Calculated properties

PBE0-D3(BJ)//ωB97X-D3(BJ) predicts that the EI fragmentation (CF3CO)2O + e⁻ → [CF3]⁺ + CF3C(O)OCO + 2e⁻ (gas phase) (parent molecule: trifluoroacetic anhydride) has a thermochemical onset at 0 K of 12.69 eV. r2SCAN-D4//ωB97X-D3(BJ) gives the Al(SiCl3)Cl⁺ + Cl + 2e⁻ channel in electron ionization of gaseous Al(SiCl3)Cl2 (remark: not checked against measurements) a thermochemical onset at 0 K of 12.15 eV. r2SCAN-D4//ωB97X-D3(BJ) gives the gas-phase dissociative electron attachment e⁻ + Si(NMe2)(OMe)3 → Si(NMe2)(OMe)2⁻ + OCH3 (remark: not checked against measurements) a thermochemical onset at 0 K of 3.78 eV. ωB97M-V//ωB97X-D3(BJ) predicts that CF3CFCF2CF2CF2CF3⁻ formation by electron attachment to gas-phase C6F14 with loss of a neutral fluorine atom (parent molecule: perfluorohexane) (remark: not checked against measurements) has a thermochemical onset at 0 K of 2.09 eV. B2GP-PLYP-D3(BJ)//ωB97X-D3(BJ) gives SiH(OH)⁻ formation by electron attachment to gas-phase Si(O)H(OH) with loss of a neutral oxygen atom (remark: not checked against measurements) a thermochemical onset at 0 K of 6.04 eV. CCSD(T)//ωB97X-D3(BJ) gives the gas-phase DEA reaction PI2 + e⁻ → PI + I⁻ (remark: not checked against measurements) a thermochemical onset at 0 K of -1.03 eV. ωB97M-V//ωB97X-D3(BJ) predicts that the gas-phase reaction e + POI → PI + O⁺ + 2e (remark: not checked against measurements; unsure, as CCSD(T) disagrees) has a thermochemical onset at 0 K of 20.15 eV. B2GP-PLYP-D3(BJ)//ωB97X-D3(BJ) gives the gas-phase DEA reaction CCl3O + e⁻ → COCl2 + Cl⁻ (parent molecule: trichloromethoxy radical) (remark: not checked against measurements) a thermochemical onset at 0 K of -4.33 eV.